wurtzite AlN, Sc_Al-V_N, charge -2, spin 1/2, about C1 symmetry, nucleus: Al with 4 N at 1.86 to 1.90 Å, 5.27 Å from the atom with the most spin
functional: r²SCAN on HSE06 geometries
remark: the isotropic part lacks core polarization
²⁷Al isotropic hyperfine coupling constant: 30.6 MHz
²⁷Al dipolar hyperfine coupling b (A_∥ = a_iso + 2b): 1.99 MHz

α-Al2O3 [R-3c], C on Al's site next to C on O's site, charge 0, spin 1/2, about C1 symmetry, nucleus: Al with 5 O at 1.84 to 2.00 Å and 1 C at 2.06 Å, 2.06 Å from the atom with the most spin
functional: PBEsol on HSE06 geometries
remark: the isotropic part lacks core polarization
²⁷Al isotropic hyperfine coupling constant: 56.6 MHz
²⁷Al dipolar hyperfine coupling b (A_∥ = a_iso + 2b): 8.18 MHz